formula & symmetry & case & functional & remark & result \\
\hline
Be$_2$SeTe$_5$Zn$_4$ & Cm, monoclinic & Li-for-Zn substitution ($\mathrm{Li_{Zn}}$) (site 4 of 4), substitution level 1/12 & DFT-r2SCAN & - & cell parameter a 15.60 angstrom; lattice constant b 4.102 angstrom; unit-cell parameter c 9.951 angstrom; average distance from the impurity site to the 4 nearest atoms 2.613 angstrom; relative change in mean atomic volume -0.443 % \\
Hf3AuGa3 & C2/m & (100) surface, 9.6 Å film & SCAN+rVV10 & doubtful: it includes the strain energy of another functional's geometry & surface energy 2.07 J m-2 \\
Ge$_4$Rh$_5$Sr$_2$ & Fmmm, orthorhombic & neutral Ge monovacancy ($\mathrm{V_{Ge}}$), supercell of 33 atoms & DFT-HSE06 & - & D(E) averaged from about 0.4 eV below to about 0.4 eV above E$_F$ 0.286 states/eV per atom \\
CuHfInNi & F$\bar{4}$3m, cubic & Ti-for-Hf substitution ($\mathrm{Ti_{Hf}}$), substitution level 1/8 & SCAN & doubtful: it includes the strain energy of another functional's geometry & substitution energy 0.27 eV \\
Ti3CoS6 & R-3 & (11-20) surface, 5.7 Å film & PBEsol+DMFT & - & largest long-lived d-shell local moment in the paramagnetic state 1.126 μB; largest instantaneous d-shell magnetic moment 1.649 μB; quasiparticle mass renormalisation 2.505 \\
MoW$_3$ & P4/mmm, tetragonal & neutral H in an interstitial position ($\mathrm{H_{i}}$), 32 atoms per supercell, pure elements as reference & DFT-r2SCAN & - & ΔE$_f$ 0.80 eV \\
BaBr$_3$Rb (1 0 0) & Pmmn, orthorhombic & thickness t = 12.2 Å & DFT-HSE06 & - & average nearest-neighbor distance ⟨d$_{NN}$⟩ 3.224 angstrom; height difference between the highest and lowest nuclei in the film 11.72 angstrom; minimum atomic pair distance r$_{min}$ 3.128 angstrom \\
AlIr$_2$Zn & P4/mmm, tetragonal & - & SevenNet-0 (machine-learned potential) & - & compression modulus 239 GPa \\
Se$_{10}$Ti$_4$Zr & P$\bar{3}$m1, trigonal & neutral interstitial Se ($\mathrm{Se_{i}}$), supercell of 45 atoms & HSE06+D3(BJ) & doubtful: the average over energy may be far from the value at the Fermi level itself, and can even change the other way & D(E) averaged from about 0.4 eV below to about 0.4 eV above E$_F$ 0.108 states/eV per atom \\
CsClF2 & C2/m & (010) surface, 12.1 Å film & DFT-r2SCAN & - & E$_{vac}$ − E$_{VBM}$ 6.37 eV \\
Sr2Ir3AgSn4 & P-4m2 & neutral Ag-on-Sn antisite (site 1 of 3), 30-atom cell & DFT-r2SCAN & - & average displacement of first-nearest-neighbor atoms away from the defect site 0.063 angstrom; maximum host-atom displacement 0.078 angstrom \\
Fe$_4$Ni$_3$ (11$\bar{2}$0) & R3m, rhombohedral & thickness t = 6.2 Å & DFT-r2SCAN & - & D(E) averaged from about 0.2 eV below to about 0.2 eV above E$_F$ 0.723 states/eV per atom; spin polarization near E$_F$ -65.39 %; maximum spin magnetic moment on a single atom 3.238 μB \\
Br$_2$Cr (0 0 1) & P4$_2$/mnm, tetragonal & thickness t = 3.7 Å & DFT-r2SCAN & doubtful & calculated electronic band gap 0.77 eV \\
C$_7$Mo$_5$W$_2$ & P$\bar{6}$m2, hexagonal & - & rev-vdW-DF2 & - & D(E) averaged from about 0.4 eV below to about 0.4 eV above E$_F$ 0.216 states/eV per atom \\
B$_2$Cu$_2$SSe$_3$ & C2, monoclinic & - & DD-RSH-CAM & - & calculated maximum gap around the Fermi energy 2.642 eV; calculated gap between the highest occupied and lowest unoccupied levels 2.642 eV \\
AgAu$_4$ & C2/m, monoclinic & - & DFT-PBEsol & - & D(E) averaged from about 0.2 eV below to about 0.2 eV above E$_F$ 0.270 states/eV per atom \\